Simulation summary

formula & symmetry & system & functional & remark & net spin on all the Sc atoms [electrons] & net spin on all the Si atoms [electrons] \\
\hline
diamond cubic Si & Fd-3m & interstitial Sc, charge +1, spin 1, about C3v symmetry & DD-PBE0 on HSE06 geometries & the ground state is unsure & 0.48 & 1.52 \\